Computed values

At the TASK level, rhombohedral Sb4SSe3Te2 (space group R3m, #160) (-3% biaxial strain in the (0001) plane) shows a calculated band gap of 0.63 eV.
According to LAK, monoclinic InAl2BN4 (space group Cm, #8) has a calculated band gap of 2.85 eV.
At the optB88-vdW level, tetragonal La-Co-Ga compound La2CoGa8 (space group P4/mmm, #123) (+2% uniaxial strain along [100], other dimensions held) shows a calculated band gap of 0.00 eV.
At the HSE06 level, GdSn3 (space group P4/mmm) (-1% uniaxial strain along [110]) shows a calculated band gap of 0.00 eV.
According to optB88-vdW, triclinic C16H4Cl4N4 (space group P-1, #2) (at 1.5 GPa) has a calculated band gap of 1.65 eV.
According to HSE06, monoclinic magnesium zinc mercury selenide (MgZn2HgSe4) (space group C2, #5) has a calculated band gap of 1.89 eV.
According to r²SCAN0, beta-TaNO (space group P21/c, #14) has a calculated band gap of 4.18 eV. Measurements on it find a band gap of 2.29 eV.
At the r²SCAN+D3(BJ) level, As2OS2 (space group C2/m) shows a calculated band gap of 1.64 eV.
According to OFR2, tetragonal Mo-Ni compound Mo8Ni (space group I4/mmm, #139) has a calculated band gap of 0.00 eV.
At the r2SCAN level, monoclinic InAl2NSb2 (space group Cm, #8) shows a calculated band gap of 0.00 eV.
At the LDA level, hexagonal cobalt aluminum germanide (CoAl6Ge2) (space group P-62m, #189) (P-62m order with 50% unlike pairs) shows a calculated band gap of 0.00 eV.
According to PBEsol, monoclinic Pb6Mg4Se4TeS5 (space group Pm, #6) has a calculated band gap of 0.32 eV.
According to PBEsol, hexagonal zirconium oxide (Zr3O) (space group P6322, #182) (+3% biaxial strain in the (11-20) plane, other dimensions held) has a calculated band gap of 0.00 eV.
At the PBEsol level, monoclinic InAl2B2As5 (space group C2, #5) (Cm order with 53% unlike pairs) shows a calculated band gap of 0.26 eV.
According to evGW@r²SCAN, rhombohedral mercury lead fluoride (HgPbF6) (space group R-3, #148) has a calculated band gap of 4.69 eV.
According to HSE03, orthorhombic Ti-Mo compound TiMo3 (space group Immm, #71) has a calculated band gap of 0.00 eV.
According to BEEF-vdW, monoclinic iron silicide (Fe3Si4) (space group C2/m, #12) (spins alternating (010) planes) has a calculated band gap of 0.00 eV.
At the HSE06 level, tetragonal AgGaTe2 (silver gallium ditelluride) (space group I-42d, #122) (at 0.5 GPa) shows a calculated band gap of 1.23 eV. In the lab, AgGaTe2 (chalcopyrite, I-42d) at ambient pressure shows a band gap of 1.32 eV (direct).
At the HSE06 level, Ni6AgAu (space group P4/mmm) (no spin) shows a calculated band gap of 0.00 eV.
At the HSE06 level, orthorhombic Mg3STe2 (space group Imm2, #44) shows a calculated band gap of 2.82 eV.
According to HSE06, monoclinic chromium zirconium sulfide (Cr2ZrS4) (space group C2/m, #12) (no spin) has a calculated band gap of 0.00 eV.
At the GFN1-xTB (tight binding) level, hexagonal tungsten molybdenum selenide (WMo3Se8) (space group P-6m2, #187) (-3% biaxial strain in the (0001) plane, other dimensions held) (remark: doubtful: it relaxed to a cell whose proportions differ from the given one's by over 8%) shows a calculated band gap of 0.99 eV.
According to r2SCAN, TiPd2Au4 (space group C2/m) has a calculated band gap of 0.00 eV.
According to HSE06, ZrPdAuIn (space group F-43m) (-2% biaxial strain in the (111) plane) has a calculated band gap of 0.00 eV.